Simulation summary

Task: estimate the DFT-r2SCAN result for In interstitial near the amorphous HfO2/amorphous InGaZn4O7 interface (0.4 Å into the amorphous HfO2 from interface 1, bonded to 4 O at charge +3, bonded to 3 O at charge +1) (remark: one site in one model; one charge is only metastable; includes a wider rearrangement of the stack; the defect moves or rebonds away from this site; not converged with the cell's size; its depth differs with its charge; the same calculation in HSE06 missed its lab check).
Answer: trap energy ET − EV for the +3/+2 transition, with respect to the a-InGaZn4O7 valence band 3.06 eV and trap energy ET − EV for the +3/+1 transition, with respect to the a-InGaZn4O7 valence band 2.43 eV